DFT results

compound, symmetry, case, functional, remark, result
CaSb2SnO6, R3, +1.5% shear deformation between [1-100] and [0001], HSE06, -, computed lowest direct bandgap 4.377 eV
LaAlSeS, Pm, -, LDA, -, computed lowest direct bandgap 0.745 eV
Zr2TaNbO8F2, P2, "(001) plane strained biaxially by +2.25%, remaining dimensions unchanged", HSE06, -, computed lowest direct bandgap 4.896 eV; ΔE vs. the undeformed cell 15.34 meV/atom; average of the two in-plane principal stresses (tension taken as positive) 7.748 GPa
ScGaCO, R-3m, -, HSE06, -, computed lowest direct bandgap 2.269 eV
Ca2Y4SO7, R3m, -, GW (G0W0@r²SCAN), -, computed lowest direct bandgap 5.503 eV
MgV2O6, C2/m, -, PBE0-1/3, doubtful: a label or description may not fit the structure that was computed, computed lowest direct bandgap 5.923 eV
beta-AgAlO2, -, +4.5% axial strain in the [001] direction, evGW@r²SCAN, -, computed lowest direct bandgap 3.282 eV
Pb3MgSnS5, R3m, fixed Pb3CdSnS5 cell, HSE06, -, computed lowest direct bandgap 0.808 eV